We ran DFT (r2SCAN) on hexagonal trititanium aluminide (No. 194) (biaxial ε_∥ = -0.5%, (11-20) plane) and found that its strain along the (11-20) plane normal is 0.412 %.